compound & system & method & remark & Gibbs energy change under standard-state conditions at 25 °C [kJ/mol] \\
\hline
aqueous conversion of [Pb(NH2OH)(OH)(H2O)4]⁺ (distorted pentagonal pyramidal, singlet, ligand bound by 1 amine N, protonated at O on N) to [Pb(NH2OH)(OH)(H2O)]⁺ (trigonal pyramidal, singlet, ligand bound by 1 amine N, protonated at O on N) & balanced by liquid water; ligand, in any protonation state: hydroxylamine & LC-ωPBE-D3(BJ)/SMD//B3LYP-D4 with no outer waters & not checked against measurements & -33.9 \\
aqueous conversion of [In(C2H5O7P2)(OH)(H2O)3]⁻ (octahedral, singlet, ligand bound by 2 phosphoryl O, protonated at alcohol O and phosphoryl O) to [In(C2H5O7P2)(OH)(H2O)2]⁻ (octahedral, singlet, ligand bound by 3 phosphoryl O, protonated at alcohol O and phosphoryl O) & balanced by liquid water; ligand, in any protonation state: 1-hydroxyethane-1,1-diphosphonate & LC-ωPBE-D3(BJ)/SMD//B3LYP-D4 with no outer waters & not checked against measurements & 16.2 \\
aqueous conversion of [CoF3(H2O)3] (octahedral, singlet) to [CoF3(H2O)2] (trigonal bipyramidal, quintet) & water gained or lost referenced to the liquid & LC-ωPBE-D3(BJ)/SMD//B3LYP-D4 with no outer waters & not checked against measurements & -13.6 \\
aqueous conversion of [TiO(C2H6O7P2)(H2O)3] (distorted octahedral, singlet, ligand bound by 2 phosphoryl O, protonated at alcohol O and phosphoryl O ×2) to [Ti(C2H6O7P2)(OH)2(H2O)2] (octahedral, singlet, ligand bound by 2 phosphoryl O, protonated at alcohol O and phosphoryl O ×2) & balanced by liquid water; ligand, in any protonation state: 1-hydroxyethane-1,1-diphosphonate & ωB97M-V/SMD//B3LYP-D4 with no outer waters & not checked against measurements & 14.8 \\
aqueous reaction of the singlet octahedral complex [TaF(OH)5]⁻ to give the singlet trigonal-bipyramidal complex [TaOF(OH)3]⁻ & water gained or lost referenced to the liquid & r2SCAN-D4/SMD//B3LYP-D4 with no outer waters & not checked against measurements & 7.0 \\
the aqueous conversion of [La(SO4)(H2O)7]⁺ (capped square antiprismatic, singlet, ligand bound by 2 sulfuryl O) to [La(SO4)(H2O)7]⁺ (square antiprismatic, singlet, ligand bound by 1 sulfuryl O) & ligand, in any protonation state: sulfate & LC-ωPBE-D3(BJ)/SMD//B3LYP-D4 with no outer waters & not checked against measurements & 6.3 \\
aqueous conversion of [TiCl(H2O)5]³⁺ (octahedral, singlet) to [TiCl(H2O)6]³⁺ (pentagonal bipyramidal, singlet) & water gained or lost referenced to the liquid & LC-ωPBE-D3(BJ)/SMD//B3LYP-D4 with no outer waters & not checked against measurements & 7.9 \\
the aqueous conversion of [Ru(C6H4O2)(H2O)4]⁺ (octahedral, doublet, ligand bound by 2 phenolic O) to [Ru(C6H5O2)(OH)(H2O)4]⁺ (octahedral, doublet, ligand bound by 1 phenolic O, protonated at phenolic O) & balanced by liquid water; ligand, in any protonation state: catecholate & r2SCAN-D4/SMD//B3LYP-D4 with no outer waters & not checked against measurements & 37.2 \\
aqueous conversion of [MoF(OH)5]²⁻ (octahedral, triplet) to [MoOF(OH)3]²⁻ (trigonal bipyramidal, singlet) & water gained or lost referenced to the liquid & ωB97M-V/SMD//B3LYP-D4 with no outer waters & not checked against measurements & 16.9 \\
aqueous conversion of [La(HO2)3(H2O)3] (roughly tricapped trigonal prismatic, singlet, ligand bound by 3 O and 3 OH, protonated at coordinated O ×3) to [La(HO2)3(H2O)3] (dodecahedral, singlet, ligand bound by 3 O and 2 OH, protonated at O and coordinated O ×2) & ligand, in any protonation state: peroxide & ωB97M-V/SMD//B3LYP-D4 with no outer waters & not checked against measurements & 21.0 \\
aqueous conversion of [Fe(C2H4NO2)2(H2O)2]⁺ (octahedral, sextet, ligand bound by 2 amine N and 2 carboxyl O) to [Fe(C2H4NO2)(C2H5NO2)(OH)(H2O)2]⁺ (octahedral, sextet, ligand bound by 1 amine N and 2 carboxyl O, protonated at amine N) & balanced by liquid water; ligand, in any protonation state: glycinate & LC-ωPBE-D3(BJ)/SMD//B3LYP-D4 with no outer waters & not checked against measurements & 14.4 \\
the aqueous conversion of [CoF2(OH)(H2O)3] (octahedral, singlet) to [CoF2(OH)(H2O)3] (octahedral, quintet) & - & ωB97M-V/SMD//B3LYP-D4 with 12 explicit outer waters and a learned potential's vibrations & not checked against measurements; unsure by about 10 kJ/mol & 23.0 \\
aqueous conversion of [TiO(C3H2O4)(H2O)3] (distorted octahedral, singlet, ligand bound by 2 carboxyl O) to [Ti(C3H3O4)(OH)3(H2O)] (octahedral, singlet, ligand bound by 2 carboxyl O, protonated at carboxyl O) & balanced by liquid water; ligand, in any protonation state: malonate & LC-ωPBE-D3(BJ)/SMD//B3LYP-D4 with no outer waters & not checked against measurements & 15.2 \\
aqueous conversion of [In(C6H4O2)2(H2O)2]⁻ (octahedral, singlet, ligand bound by 4 phenolic O) to [In(C6H4O2)2(H2O)]⁻ (square pyramidal, singlet, ligand bound by 4 phenolic O) & balanced by liquid water; ligand, in any protonation state: catecholate & r2SCAN-D4/SMD//B3LYP-D4 with no outer waters & not checked against measurements & 10.7 \\
aqueous conversion of [Mg(C3H2O4)(H2O)4] (octahedral, singlet, ligand bound by 2 carboxyl O) to [Mg(C3H2O4)(H2O)5] (octahedral, singlet, ligand bound by 1 carboxyl O) & balanced by liquid water; ligand, in any protonation state: malonate & r2SCAN-D4/SMD//B3LYP-D4 with no outer waters & not checked against measurements & 16.2 \\
the aqueous conversion of [NiF3(H2O)3]⁻ (octahedral, triplet) to [NiF3(H2O)2]⁻ (square pyramidal, triplet) & balanced by liquid water & PBE0-D3(BJ)/SMD//B3LYP-D4 with no outer waters & not checked against measurements & 2.0 \\
aqueous conversion of [In(CH2N5)(CH3N5)(OH)(H2O)3]⁺ (octahedral, singlet, ligand bound by 2 ring N, protonated at ring N) to [In(CH3N5)2(OH)2(H2O)2]⁺ (octahedral, singlet, ligand bound by 2 ring N, protonated at ring N ×2) & balanced by liquid water; ligand, in any protonation state: 5-aminotetrazolate & r2SCAN-D4/SMD//B3LYP-D4 with no outer waters & not checked against measurements & -5.8 \\
aqueous conversion of [FeF(H2O)5]⁺ (octahedral, quintet) to [FeF(H2O)4]⁺ (trigonal bipyramidal, quintet) & water gained or lost referenced to the liquid & ωB97M-V/SMD//B3LYP-D4 with no outer waters & not checked against measurements & 11.4 \\
aqueous conversion of [RuF(OH)5]²⁻ (octahedral, triplet) to [RuF(OH)5]²⁻ (octahedral, singlet) & - & ωB97M-V/SMD//B3LYP-D4 with no outer waters & not checked against measurements; a species may have a lower form & 65.1 \\
the aqueous conversion of [Zn(C3H4N2)(OH)(H2O)3]⁺ (trigonal bipyramidal, singlet, ligand bound by 1 ring N, protonated at ring N) to [Zn(C3H3N2)(H2O)5]⁺ (octahedral, singlet, ligand bound by 1 ring N) & balanced by liquid water; ligand, in any protonation state: pyrazole & ωB97M-V/SMD//B3LYP-D4 with no outer waters & not checked against measurements & 8.4 \\
aqueous conversion of [Cu(C3H3NS)(H2O)5]²⁺ (octahedral, doublet, ligand bound by 1 ring N) to [Cu(C3H3NS)(H2O)4]²⁺ (square pyramidal, doublet, ligand bound by 1 ring N) & balanced by liquid water; ligand, in any protonation state: thiazole & r2SCAN-D4/SMD//B3LYP-D4 with no outer waters & not checked against measurements & 1.6 \\
aqueous conversion of [Hg(C2H7NO)(H2O)3]²⁺ (roughly trigonal bipyramidal, singlet, ligand bound by 1 alcohol OH and 1 amine N, protonated at coordinated alcohol O) to [Hg(C2H7NO)(H2O)2]²⁺ (seesaw, singlet, ligand bound by 1 alcohol OH and 1 amine N, protonated at coordinated alcohol O) & balanced by liquid water; ligand, in any protonation state: ethanolamine & r2SCAN-D4/SMD//B3LYP-D4 with no outer waters & not checked against measurements & 0.9 \\
aqueous conversion of [Hg(NH3)(OH)(H2O)2]⁺ (distorted seesaw, singlet) to [Hg(NH3)(OH)]⁺ (linear, singlet) & water gained or lost referenced to the liquid & r2SCAN-D4/SMD//B3LYP-D4 with no outer waters & not checked against measurements & -4.2 \\
the aqueous conversion of [SbCl3(H2O)] (seesaw, singlet) to [SbCl3] (trigonal pyramidal, singlet) & balanced by liquid water & r2SCAN-D4/SMD//B3LYP-D4 with no outer waters & not checked against measurements & -0.1 \\